First-principles data

crystal; system; method; remark; closest Si-Mo separation at the solute atom [Å]; closest Si-C separation at the solute atom [Å]; Bader charge of solute Si [e]; local magnetic moment of the Si solute from Hirshfeld analysis [μB]; Voronoi atomic volume of segregated Si [Å³]
Si at the Mo(110)/bilayer graphene coincidence interface; energetically preferred site, 1.12 nm² of interface per solute atom, supercell of 16:22 surface unit cells, rotated 6.2°, graphene strain -0.1% and -2.6%; r2SCAN+rVV10; an idealized interface, with no sites tried inside the graphene; 2.59; 3.31; -0.51; 0.00; 16.7